HSE06 (partly with r²SCAN force constants) + T-matrix and Boltzmann transport gives N on O's site in ZnInGaO4 (R3m) (ordered model, (3 Ga + 1 Zn)-coordinated O site, charge -1, no free-carrier scattering, 1e20 defects/cm³) (remark: the same calculation in r2SCAN missed its lab check on dopants that give free carriers; the defect's scattering is probably a little low; the real, disordered material conducts heat much less well) a mean phonon-defect scattering rate from the force-constant change alone (0.5 THz) of 0.0054 ns⁻¹, a mean phonon-defect scattering rate from the force-constant change alone (1 THz) of 0.079 ns⁻¹, a mean phonon-defect scattering rate from the force-constant change alone (1.5 THz) of 0.40 ns⁻¹, a mean phonon-defect scattering rate from the force-constant change alone (2 THz) of 1.8 ns⁻¹, a mean phonon-defect scattering rate from the force-constant change alone (3 THz) of 18 ns⁻¹ and a mean phonon-defect scattering rate from the force-constant change alone (4 THz) of 16 ns⁻¹.

PBEsol on HSE06 geometries gives the C_{O}–Sn_{Si} pair in alpha-quartz silica (charge -1, spin 1/2, about C1 symmetry, nucleus: O with 2 Si at 1.60 to 1.61 Å, 2.86 Å from the atom with the most spin) an isotropic ¹⁷O hyperfine coupling a of -6.99 MHz, an axial ¹⁷O hyperfine coupling b (A∥ = a + 2b) of -1.96 MHz, a quadrupole coupling eQVzz/h of ¹⁷O of -5.45 MHz and a net spin on the atom (in its Voronoi cell) of 0.015 electrons.